Hf4ZrC5 (I4/m), (001) surface / r2SCAN meta-GGA / work function 4.12 eV
LiTiIrAl(110) surface (F4̄3m) / r2SCAN meta-GGA / work function 4.15 eV
HfFeAl(100) surface (Cmcm) / r2SCAN meta-GGA / work function 4.28 eV
D019 Ti3In (P63/mmc), (10-10) surface / DFT (PBEsol) / work function 4.21 eV
Zr₁₂Tl₃Sn(101) surface (Pmmm) / r2SCAN meta-GGA / work function 3.89 eV
LuHgIn (P63mc), (11-20) surface / r2SCAN meta-GGA / work function 4.41 eV
Nb₄CrSi₃(112) surface (I4/mcm), without spin polarization / DFT (PBEsol) / work function 4.02 eV
BaSnSb2 (Pnma), (301) surface / r²SCAN+rVV10 / work function 3.71 eV
YMg4Pd (Pmma), (100) surface / r2SCAN meta-GGA / work function 3.34 eV
Ge2Te3 (P-31m), (0001) surface / r2SCAN meta-GGA / work function 5.08 eV
Tc₈Co(100) surface (I4/mmm) / r2SCAN meta-GGA / work function 4.28 eV
YIr3 (R-3m), (01-12) surface / r2SCAN meta-GGA / work function 4.37 eV
ZrNb₂C₃(010) surface (Immm) / r2SCAN meta-GGA / work function 3.41 eV
Mn₅Ge₃(101̄2) surface (P6₃/mcm) / r2SCAN meta-GGA / work function 4.33 eV
Y₃Ge₇(061) surface (Cmmm) / r2SCAN meta-GGA / work function 3.96 eV
silicon monosulfide(100) surface (Pnma) / r²SCAN+rVV10 / work function 4.01 eV
9R lithium(011̄8) surface (R3̄m) / r2SCAN meta-GGA / work function 3.04 eV; vs measured: Li (Im-3m): work function = 2.93 eV (polycrystal, field emission)
Ta₆Nb₅(112) surface (C2/m) / r²SCAN+rVV10 / work function 4.81 eV
Hf₄PdCu(131) surface (Cmmm) / r2SCAN meta-GGA / work function 4.03 eV
Ca₅Al₂Sb₆(041) surface (Pbam) / r²SCAN+rVV10 / work function 4.24 eV
Hg₅Pb(032) surface (Pmmn) / r²SCAN+rVV10 / work function 4.26 eV
Sc₄Pt₃Al₁₆(101) surface (P4/mmm) / r2SCAN meta-GGA / work function 4.44 eV
Zr₄GaN₂(023) surface (Cmcm) / r2SCAN meta-GGA / work function 3.38 eV
TiW₇(113) surface (P4/mmm) / r²SCAN+rVV10 / work function 4.52 eV
HfPtSi(101) surface (Pnma) / r2SCAN meta-GGA / work function 3.95 eV
RuSn₄(041) surface (Ccce) / DFT (PBEsol) / work function 4.15 eV
Pd₂CuBe(102) surface (P4/mmm) / r2SCAN meta-GGA / work function 4.75 eV
ReNi(001) surface (P4/mmm) / r2SCAN meta-GGA / work function 4.23 eV
ZrTa₂C₃(101̄3) surface (P3̄m1) / DFT (PBEsol) / work function 3.11 eV
La2Pt4Cu3 (Cmce), (130) surface / r2SCAN meta-GGA / work function 3.57 eV
Y₂MgS₃(101̄2) surface (P3̄m1) / r2SCAN meta-GGA / work function 2.13 eV
Y₂Se(011) surface (Cmcm) / r2SCAN meta-GGA / work function 3.07 eV